crystal & symmetry & system & method & remark & result & experimental value \\
\hline
RhLiRb₂Br₆ & P3̄m1, trigonal & (101̄0) surface plane, 18.9 Å thick film & HSE12s+SOC & - & E_vac − E_CBM 3.27 eV & - \\
Pd₆Ge₂S & P6̄2m, hexagonal & (101̄0) surface plane, 17.9 Å thick film & MVS & - & electron work function 4.63 eV & - \\
CsCl-type FeCo & - & - & DFT (LDA) & - & D(E) averaged from about 0.4 eV below to about 0.4 eV above EF 1.084 states/eV per atom; spin polarization P close to the Fermi level -68.68 %; largest on-site spin moment 2.655 Bohr magnetons & ordered moment = 3 μB (B2, for Fe, ordered alloy, approximate value, polarised neutron diffraction) \\
CoIr & - & slab model of the (010) surface, t_film ≈ 8 Å, surface ∥ parent {0001}_hex & DFT-r2SCAN & - & magnetic moment 1.16 μ_B/atom & - \\
ordered Ta₀.₅Nb₀.₅Mo & Pmmm, orthorhombic & - & DFT-r2SCAN & - & lattice constant a 3.216 angstrom; unit cell dimension b 4.470 angstrom; cell length c 4.640 angstrom & - \\
Hf5CN4 & C2/m & (100) surface, 18.5 Å film & r²SCAN+SOC & doubtful: it includes the strain energy of another functional's geometry & surface formation energy 2.58 J m⁻² & - \\
Fe₈Ta₃Mg & Cm, monoclinic & neutral interstitial oxygen atom, relative to the pure elements, supercell of 36 atoms & N12 & doubtful: it includes the strain energy of another functional's geometry & energy of formation -1.62 eV & - \\
La4ZnAl2 & R-3m & (10-11) surface, 13.4 Å film & mBEEF & - & D(E) averaged from about 0.2 eV below to about 0.2 eV above EF 0.948 states/eV per atom & - \\
polonium (Po) & Pm3̄m, cubic & (3 1 1) surface plane, 11.9 Å thick film & DFT-HSE06 & doubtful: it includes the strain energy of another functional's geometry & surface formation energy 0.23 J m⁻² & - \\
Hf₆NO & R3̄, rhombohedral & - & rev-vdW-DF2 & - & D(E) averaged from about 0.4 eV below to about 0.4 eV above EF 0.502 states/eV per atom & - \\
FeMnSc₂CGe₂ & Cm, monoclinic & (0 1 0) surface plane, 7.3 Å thick film & DFT (LDA) & - & magnetic moment 0.30 μ_B/atom & - \\
Al4PAsSb2 & R3m & neutral Al-on-Sb antisite (site 2 of 2), 32-atom cell & DFT-HSE06 & - & computed energy separation between the highest filled and lowest empty states 0.000 eV & - \\
CuAgMg₄ & I422, tetragonal & (1 0 0) surface plane, 6.5 Å thick film & DFT-HSE06 & - & electron work function 3.31 eV & - \\
Ti3Ta3Si4 & C2 & Ga substituting for Si (site 3 of 3), 1 in 12 & DFT-HSE06 & - & D(E) averaged from about 0.4 eV below to about 0.4 eV above EF 0.285 states/eV per atom & - \\
chalcopyrite copper indium sulfide & - & iron-on-indium substitution, 1 in every 8 substituted & DFT-PBEsol & doubtful: the moment doesn't fit the electron count, so bands are partly filled on this k-mesh & net spin magnetic moment per cell 4.772 Bohr magnetons; largest on-site spin moment 3.277 Bohr magnetons & - \\
CsKLiSb & P21/m & - & DFT-HSE06 & - & mean bond length at the K site for 13-fold coordination 4.022 angstrom; mean bond length at the Cs site for 13-fold coordination 4.032 angstrom & - \\
VNbNa₂S₄ & P6̄m2, hexagonal & hafnium-on-vanadium substitution, 1 in every 4 substituted & DFT-r2SCAN & - & net spin magnetic moment per cell 1 Bohr magnetons; largest on-site spin moment 0.351 Bohr magnetons & - \\
Ag2CuSnTe4 & I-42m & - & BEEF-vdW & doubtful: it includes the strain energy of another functional's geometry & formation energy from the elements -0.07 eV atom⁻¹ & - \\
δ-platinum dibismuthide & - & (0 0 1) surface plane, 10.4 Å thick film & vdW-DF-cx & - & electron work function 4.32 eV & - \\
ordered LaGa₀.₈Al₀.₂ & P4/mmm, tetragonal & (1 0 1) surface plane, 7.3 Å thick film & r²SCAN+SOC & doubtful: it includes the strain energy of another functional's geometry & surface formation energy 1.03 J m⁻² & - \\
Ag₄HfSc & P4/mmm, tetragonal & (1 1 0) surface plane, 9.9 Å thick film & r²SCAN+SOC & - & electron work function 4.33 eV & - \\
CuRb₂F₅ & P4/mmm, tetragonal & neutral fluorine-site vacancy (5-fold site), 32-atom host supercell & HISS & - & computed energy separation between the highest filled and lowest empty states 2.720 eV; net spin magnetic moment per cell 1 Bohr magnetons; largest on-site spin moment 1.326 Bohr magnetons & - \\
SnAu & Pnma, orthorhombic & (1 0 0) surface plane, 13.0 Å thick film & DFT-PBEsol & - & surface formation energy 0.78 J m⁻² & - \\
InGaSe2 & P3m1 & sheet, 2 layers & PBEsol+D3 & - & E_vac − E_CBM 4.67 eV & - \\